r2SCAN predicts that intermetallic Sc3Pt4In in Pmma has a net magnetization of 0.00 μB per atom.
r2SCAN predicts that the (310) intermetallic RbAu3Ga2 surface in Pnma has a specific surface energy of 0.62 J/m2.
the Bethe-Salpeter equation (on r2SCAN's bands) predicts that Tb(SH)S in P21/m has a BSE binding energy of the lowest singlet exciton of 0.212 eV, an exciton singlet–triplet splitting of 5.9 meV and an energy spacing from the lowest singlet exciton (S_1) to the first nondark one of 184 meV.
r2SCAN predicts that strontium antimonide (SrSb) in P-62m has a phonon mean free path at which the normalized cumulative κ_L reaches 0.5 (BTE with r2SCAN, T = 300 K) of 26.1 nm and a Γ_4ph/Γ_total of heat-carrying phonons at room temperature (r2SCAN, BTE) of 6.4 %.
Ziman's formula (on r2SCAN's electron-phonon coupling, with PBEsol's spin-orbit correction) predicts that NiAuGe2 in P-3m1 has a phonon-limited TCR at room temperature (r2SCAN, including any SOC correction) of 0.348 % per K.
Boltzmann equation in r2SCAN+rVV10 gives NaGe3SbTe5 in R3m a r2SCAN BTE coherent share of κ_lat at room temperature of 27.72 %, a lattice thermal conductivity anisotropy ratio κ_max/κ_min at room temperature (BTE, r2SCAN) of 2.03, a smallest eigenvalue of the κ_L tensor at room temperature (r2SCAN-BTE) of 0.63 W/m·K, an average phonon linewidth-to-frequency ratio at room temperature from the Boltzmann transport equation with r2SCAN of 3.87 % and a direction-averaged lattice thermal conductivity κ_L at room temperature from dispersion-corrected r2SCAN of 1.05 W/m·K.
r2SCAN predicts that Na3Ga3Te2O12 in Ia-3d has a net magnetization of 0.00 μB per atom.
In the lab, GaP0.5As0.5 (alloy, F-43m) shows a thermal conductivity of 0.14 W/(cm K) (polycrystal, 273 K, Te-, Se- or Si-doped, n = 2-4e18 cm-3). Boltzmann equation in r2SCAN gives CuPt-ordered Ga2AsP in R3m a r2SCAN BTE coherent share of κ_lat at room temperature of 0.23 %, a lattice thermal conductivity anisotropy ratio κ_max/κ_min at room temperature (BTE, r2SCAN) of 1.10, a smallest eigenvalue of the κ_L tensor at room temperature (r2SCAN-BTE) of 39.32 W/m·K, an average phonon linewidth-to-frequency ratio at room temperature from the Boltzmann transport equation with r2SCAN of 0.56 % and an orientationally averaged κ_lat at room temperature from r2SCAN of 42.1 W/m·K.
In experiments on Ca3(AsO4)2 (phase not stated), the density is 3.62 g/cm³ (described as amorphous powder). r2SCAN+rVV10 gives Ca3(AsO4)2 in P21/c a density of 3.50 g/cm3, a formation energy with respect to competing phases of 50 meV/atom and a cohesion energy of 5.23 eV per atom.
r2SCAN+rVV10 gives calcium tin selenide (CaSnSe2) in P4/mmm an E_f of -1.38 eV per atom.
r2SCAN gives cerium zirconium oxide (Ce7ZrO16) in P4/mmm a volume per atom of 13.1 Å3/atom.
phonons alone in PBEsol, with the spins held in order, at 300 K predicts that intermetallic SmYCo4 in F-43m has an electron MFP for e-ph scattering ℓ_e-ph(300 K) of 3.7 nm and an intrinsic (phonon-limited) resistivity ρ at room temperature of 49.69 uOhm cm.